Simulation summary

Compound & Symmetry & Method & low-frequency dielectric constant \\
\hline
BiGaCr$_2$S$_6$ & P2$_1$/m & r2SCAN and PBEsol+U & 17.4 \\
Lu$_2$ZrO$_5$ & Cmcm & r2SCAN meta-GGA & 11.8 \\